Simulation summary

## aluminum nitride in Fm-3m
PBEsol+D3(BJ) results
remark: doubtful: it includes the strain energy of another functional's geometry
total energy per atom referenced to the wurtzite (B4) structure: 40.34 meV atom⁻¹